First-principles data

[r²SCAN with spin–orbit coupling] triclinic Ba2Te3 (P-1), hole transport (remark: The undoped crystal's own electrons and holes change the coefficient by 10 μV/K or more up to 10¹⁸ per cm³ at 900 K, and the second set's often at heavier doping and lower temperature too. Those values hang on the gap, and on giving electrons and holes the same relaxation time. r2SCAN usually makes a gap too narrow. HSE06 gives these bands a gap of 1.41 eV): absolute Seebeck coefficient S(T = 900 K) at doping level N = 1e+18 cm⁻³ = 333 μV K⁻¹, absolute Seebeck coefficient S(T = 900 K) at doping level N = 1e+19 cm⁻³ = 528 μV K⁻¹, absolute Seebeck coefficient S(T = 900 K) at doping level N = 1e+20 cm⁻³ = 338 μV K⁻¹, absolute Seebeck coefficient S(T = 900 K) at doping level N = 1e+21 cm⁻³ = 151 μV K⁻¹
[r²SCAN] monoclinic Ca2VO3(AsO4) (Cm) (remark: signs depend on the cell's orientation): piezoelectric strain constant d11 = -1.3 pC/N, piezoelectric strain constant d12 = 0.3 pC/N, piezoelectric strain constant d13 = 0.6 pC/N, piezoelectric strain constant d15 = 1.1 pC/N, piezoelectric strain constant d24 = -1.4 pC/N, piezoelectric strain constant d26 = -1.2 pC/N
[r²SCAN and r²SCAN+rVV10] trigonal IrSF (P3m1): ordinary refractive index = 3.294, refractive index for polarisation parallel to the c-axis = 2.036
[r²SCAN with spin–orbit coupling] orthorhombic CaPtGe2 (Immm), n-type carriers (remark: The undoped crystal's own electrons and holes change the coefficient by 10 μV/K or more up to 10²⁰ per cm³ at 300 K, up to 10²¹ at 600 K and up to 10²¹ at 900 K, and the second set's often at heavier doping and lower temperature too. Those values hang on the overlap, and on giving electrons and holes the same relaxation time. HSE06 gives these bands no gap): absolute Seebeck coefficient S(T = 300 K) at doping level N = 1e+18 cm⁻³ = -7 μV K⁻¹, absolute Seebeck coefficient S(T = 300 K) at doping level N = 1e+19 cm⁻³ = -7 μV K⁻¹, absolute Seebeck coefficient S(T = 300 K) at doping level N = 1e+20 cm⁻³ = -6 μV K⁻¹, absolute Seebeck coefficient S(T = 300 K) at doping level N = 1e+21 cm⁻³ = -2 μV K⁻¹
[r²SCAN with spin–orbit coupling] Sb2OTe2 (C2/m), holes (remark: The undoped crystal's own electrons and holes change the coefficient by 10 μV/K or more up to 10¹⁹ per cm³ at 300 K, up to 10²⁰ at 600 K and up to 10²⁰ at 900 K, and the second set's often at heavier doping and lower temperature too. Those values, of which some even have their sign reversed, hang on the gap, and on giving electrons and holes the same relaxation time. r2SCAN usually makes a gap too narrow. HSE06 gives these bands a gap of 0.35 eV): absolute Seebeck coefficient S(T = 900 K) at doping level N = 1e+18 cm⁻³ = -90 μV K⁻¹, absolute Seebeck coefficient S(T = 900 K) at doping level N = 1e+19 cm⁻³ = -81 μV K⁻¹, absolute Seebeck coefficient S(T = 900 K) at doping level N = 1e+20 cm⁻³ = 26 μV K⁻¹, absolute Seebeck coefficient S(T = 900 K) at doping level N = 1e+21 cm⁻³ = 104 μV K⁻¹
[r²SCAN] Sr3Al2N4 (Pnna): single-axis rms displacement u_rms (Sr, 0 K) = 0.041 Å, single-axis rms displacement u_rms (Al, 0 K) = 0.044 Å, single-axis rms displacement u_rms (N, 0 K) = 0.059 Å
[HSE06 with spin–orbit coupling] orthorhombic SrCuScSe2S (Cmcm), hole transport: absolute Seebeck coefficient S(T = 900 K) at doping level N = 1e+18 cm⁻³ = 637 μV K⁻¹, absolute Seebeck coefficient S(T = 900 K) at doping level N = 1e+19 cm⁻³ = 441 μV K⁻¹, absolute Seebeck coefficient S(T = 900 K) at doping level N = 1e+20 cm⁻³ = 256 μV K⁻¹, absolute Seebeck coefficient S(T = 900 K) at doping level N = 1e+21 cm⁻³ = 118 μV K⁻¹
[r²SCAN and r²SCAN+rVV10] monoclinic Se3S2 (Cc) (remark: signs depend on the cell's orientation): Pockels tensor component r33 = 0.97 pm/V, Pockels tensor component r23 = -0.68 pm/V, Pockels tensor component r42 = -0.54 pm/V, Pockels tensor component r51 = -0.02 pm/V